Calculated properties

We ran DFT (LDA) on As substituting for Si in TiGeSi in F222 (1 in 12) (remark: doubtful: it includes the strain energy of another functional's geometry) and found that its substitution energy E_sub is -0.21 eV.